Computed values

PBEsol gives the band of the Si-Si stretch of Si bonded to three C and Si (mixed with the motion of the slab's own bonds; one mode per cell) at the reacting site after the step Si-H* + SiMe3Cl → Si-SiMe3* + HCl on Si(100)-(2×1) with the dangling bond of each dimer atom saturated by H (in-plane cell area of 1.2 nm²) (remark: not checked against measurements; the product may have lower forms; less sure, as it couples to atoms that were held) an infrared intensity I⊥ (per cell, field perpendicular to the surface plane) of 0.1 km/mol.
r²SCAN+rVV10 gives the band of the O-H stretch of hydrogen-bonded OH bonded to Si (the higher in wavenumber of 2 such; one mode per cell) at the reacting site before the step O-H* + Hf(NEtMe)4 → O-Hf(NEtMe)3* + HNEtMe on amorphous SiO2 surface carrying 4.1 × 10¹⁴ OH/cm² (in-plane cell area of 1.5 nm²) (remark: not checked against measurements; one small patch, and a learned potential made the glass) an infrared intensity I⊥ (per cell, field perpendicular to the surface plane) of 12 km/mol.